DFT results

Crystal; Symmetry; Theory; Remark; Result
NiFeN; P4/mmm; r2SCAN meta-GGA; metallic, and in good metals electrons carry most of the heat; "K/μ 2.15; longitudinal acoustic velocity 6.65 km/s; sound velocity v_T (shear mode) 3.56 km/s; average speed of sound 3.98 km/s; Θ_D 555 K; minimum lattice thermal conductivity 1.7 W m⁻¹ K⁻¹"
Ra2CrPuO6; Fm-3m; r2SCAN+U; -; "electron effective mass for density of states calculations 22 m_e; effective conduction band density of states (300 K) 2.6e+21 cm^-3; energy separation to the next conduction band of the same spin 0.50 eV; energy offset to the CBM of the other spin channel 0.35 eV; effective mass of a hole (m*_h) 2.7 m_e; density-of-states mass m_d* for holes 7.3 m_e"
Mg2Pd9Ag; P4/mmm; r2SCAN meta-GGA; -; "unscreened plasma energy of the conduction electrons 5.06 eV; minimum unscreened ħω_p over polarizations 5.00 eV; negative of the ratio of the real to the imaginary part of the permittivity at 633 nm 0.57; solar absorptance at zero transmittance 30 %; luminous transmittance T_lum for a 10 nm thin film 27 %; hyperbolic window width 0.00 eV"
SrRhIr; Imma; r2SCAN meta-GGA; -; "hyperbolic window width 0.00 eV; mean ε2 over 800–2500 nm (interband only, no Drude term) 53"
ZnGa2TeS3; P1; r2SCAN meta-GGA; -; "electron effective mass for density of states calculations 0.23 m_e; effective conduction band density of states (300 K) 2.9e+18 cm^-3; E_CB2 − E_CB1 0.84 eV; effective mass of a hole (m*_h) 0.75 m_e; density-of-states mass m_d* for holes 1.8 m_e; effective valence band density of states (300 K) 6.2e+19 cm^-3"
CsTi2Br7; P21/m; r2SCAN+U+rVV10; -; V/N 31 Å³ per atom
KTlPbSe2; C2/m; r2SCAN+rVV10; -; energy offset between the first and second valence bands 0.03 eV
C15H24N2O4; P1; HSE06 hybrid DFT; -; calculated VBM–CBM gap 5.1 eV
ScAuZn; Immm; r2SCAN meta-GGA; -; V/N 18 Å³ per atom
Pt2CoAl; I4/mmm; r2SCAN meta-GGA; -; "ε_2^inter(3 eV) 16; ε_2^inter(5 eV) 6.7"
Cu2GaAlSe2S2; C2; r2SCAN shifted to the HSE06 gap; -; "refractive index extrapolated to infinite wavelength 2.57; ion-clamped dielectric constant 6.61; n(589 nm) 2.81; static electronic birefringence 0.011; birefringence Δn at 589 nm 0.037; photon energy hν at the 1 per micron onset of direct absorption 2.28 eV"
RaPbF6; R-3; r2SCAN meta-GGA; -; "valence-band hole effective mass within the ab plane 5.8 m_e; effective mass of holes in the c direction 23 m_e"